formula & symmetry & system & functional & remark & result \\
\hline
Cs$_{2}$RbMg$_{3}$H$_{9}$ & R$\bar{3}$m, No. 166 & - & GGA-PBEsol & - & volume 16 A^3/atom \\
CsOsF$_{6}$ & R$\bar{3}$m, No. 166 & - & MACE-MPA-0 (machine-learned potential) & - & wavenumber of the lowest-lying optical phonon at the Brillouin zone centre (negative if imaginary) 33.80 cm^-1 \\
Ca$_{3}$MgPBiI$_{2}$ & Pm, No. 6 & - & r²SCAN & - & volume 32 A^3/atom \\
SrOBr & C2/m, No. 12 & at 6 GPa & HSE06+D3 & - & wavenumber of the lowest-lying optical phonon at the Brillouin zone centre (negative if imaginary) 88.61 cm^-1 \\
Sr3GeO & Pm-3m & on the lattice of Ca3GeO & HSE & without LO-TO splitting & highest optical phonon frequency at Γ 402 cm^-1 \\
ordered Sn$_{0.5}$Ge$_{0.5}$O$_{2}$ & Cmmm, No. 65 & - & GGA-PBEsol & - & formation enthalpy -1.7 eV atom⁻¹ \\
ScPd$_{5}$Sb & P4/mmm, No. 123 & - & GGA-PBEsol & - & calculated energy gap 0.0 eV \\
KBrF$_{2}$ & P6$_{3}$/mmc, No. 194 & - & r2SCAN+D3(BJ) & without LO-TO splitting & highest optical phonon frequency at Γ 513 cm^-1 \\
V$_{2}$Al & I4/mmm, No. 139 & - & PBEsol+DMFT & - & maximum long-time d-shell magnetic moment in the paramagnetic phase 0.278 μB; maximum instantaneous local moment of a d shell 1.910 μB; m*/m$_{band}$ 1.348 \\
SrMgNI & P6$_{3}$mc, No. 186 & - & PBEsol+D3 & doubtful: it includes the strain energy of another functional's geometry & formation enthalpy -1.3 eV atom⁻¹ \\
Zr$_{2}$Ni$_{2}$Ga & Cmmm, No. 65 & on the lattice of Ti2Ni2Ga & r²SCAN & - & electronic DOS in a window of about ±0.2 eV centered on the Fermi energy 0.635 states/eV per atom; isotropically averaged Drude plasma energy 4.778 eV; (ρλ)_avg over directions 9.635 10⁻¹⁶ Ω m² \\
CaReBr$_{5}$Cl & P1, No. 1 & on the lattice of CaMnBr5Cl & r2SCANh & - & calculated energy gap 2.4 eV \\